Compound, Symmetry, Case, Functional, Remark, Result
LaGaAl, P-6m2, -, WC, -, lowest q = 0 optical phonon frequency ν_opt (minus sign if imaginary) 73.41 cm^-1
WPdP2, "P6_3/mmc, No. 194", -, SOGGA, -, volume 15 A^3/atom
titanium orthosilicate, "Cmmm, No. 65", +1.5% [010]/[001] shear strain, HSE, -, calculated E_g (direct) 2.657 eV
ordered Cd0.2Zn0.8S0.8Te0.2, "R3m, No. 160", -, GGA-PBEsol, doubtful, "average lattice thermal conductivity at 300 K 8.638 W/mK; lattice thermal conductivity κ_L along c at 300 K 5.966 W/mK; isotopically pure lattice thermal conductivity κ_pure at 300 K, averaged over x, y and z 8.985 W/mK"
Fe2CaBa3S9, "P3m1, No. 156", -, GGA-PBEsol, not the ground state, volumetric mass density 4.367 g/cm3; average nearest-neighbour interatomic distance 2.477 Å; lattice parameter along the a axis 6.670 Å; cell length c 8.412 Å; average distance from the S site to its first coordination shell 2.268 Å
InTlCs2I4, "P2/m, No. 10", -, DFT-LDA, -, calculated E_g (direct) 2.262 eV
NaGeH, "P2_1/m, No. 11", -, AM05, without LO-TO splitting, maximum zone-center phonon frequency (no LO-TO splitting) 1618 cm^-1
SnSiGe2, R3m, at 1 GPa, rSCAN, -, electronic density of states near the Fermi level (within about 0.2 eV) 0.021 states/eV per atom
NbTiCAs, "P-6m2, No. 187", -, optB88-vdW, -, formation energy -0.9 eV atom⁻¹
KAgF6, R-3m, at 3 GPa, HSE, -, calculated E_g (direct) 3.384 eV
Sn2Se2S, Pm, -, rVV10, -, formation energy -0.4 eV atom⁻¹
PbRbSbBr5Cl, "P1, No. 1", -, HSE, "doubtful: the cells may differ in a second way, such as a distortion that only some of them made, so their differences needn't come from the stated change", "maximum phonon frequency at Γ (simulation cell) 226.8 cm^-1; energy of mixing ΔE_mix (reference states: RbPbSbCl6 and RbPbSbBr6, both in space group P312) -0.971 meV per atom"
Pt2PdTe6, "R-3, No. 148", -, DFT-LDA, -, "electronic density of states near the Fermi level (within about 0.4 eV) 0.440 states/eV per atom; energy of mixing ΔE_mix (reference states: PdTe2 and PtTe2, both in space group P-3m1) 1.943 meV per atom"
Hf4ZrTiN4, P2/m, -, HSE12+SOC, -, "electronic density of states near the Fermi level (within about 0.4 eV) 0.243 states/eV per atom; energy of mixing ΔE_mix (reference states: Hf2ZrN2 and Hf2TiN2, both in space group R-3m) 12.90 meV per atom"
Co3FeSc6Mg2, "I4mm, No. 107", -, GGA-PBEsol, -, formation energy -0.2 eV atom⁻¹
Ag2TlBSe4, I-4, -, mTASK, -, calculated VBM–CBM gap 0.6 eV